First-principles data

Q: What does r2SCAN give for the (110) face of CaCuGe3 (Pm-3n) (differently terminated) (remark: perhaps lowered by a distortion)?
A: The surface energy σ is 0.48 J/m^2.

Q: What does r2SCAN give for the (111) surface of TaMnCu6 (Fm-3m)?
A: The surface energy σ is 1.49 J/m^2.

Q: What does r2SCAN give for the (010) face of MnPtB (Cmcm)?
A: The surface energy σ is 1.92 J/m^2.

Q: What does r2SCAN+U give for the (21-1) face of Li4MoO5 (P-1)?
A: The surface energy σ is 0.67 J/m^2.

Task: estimate the r2SCAN result for the (201) face of Ti2Pd5 (C2/c).
Answer: surface energy σ 1.73 J/m^2

Q: What does r2SCAN give for the (10-10) face of ScSbO3 (R3m)?
A: The surface energy σ is 0.88 J/m^2.

Task: estimate the r2SCAN result for the (31-2) face of TaW3B4 (Cm).
Answer: surface energy σ 2.70 J/m^2

Q: What does r2SCAN give for the (11-3) face of Tl3Sc5O12 (P1)?
A: The surface energy σ is 0.92 J/m^2.